Calculated properties

Formula; Symmetry; System; Method; Remark; Isotropic principal value of the elastic dipole (positive if it expands the crystal) (charge +2, Fermi level at the valence band top) [eV]
zinc telluride ZnTe; F-43m, cubic; Ge-for-Zn substitution, lowest-energy configuration for each charge state; DFT-r2SCAN; not checked against measurements; 4.8